r²SCAN on r²SCAN+rVV10 geometries run on β-Si3N4(0001) with 6.0 F and 6.0 NH per nm², F atom (bonded to N of the surface) of reacted F2 (split into F (on N) and F (on Si)), coverage 0.67 per nm² (remark: other products may be lower; less sure, as electrons probably drifted into a level that the hole pulls down) finished: Bader charge on F in the core-hole state, including the charge of the hole = 0.06 e, Bader electrons gained by the adsorbate upon core-hole creation (overestimates the charge transfer) = 0.49